Simulation summary

- NbWMoRe (F-43m): rev-vdW-DF2 E_f -0.15 eV/atom
- rhombohedral BiMnMoTe4 (R3m): r²SCAN+rVV10 E_f -0.20 eV/atom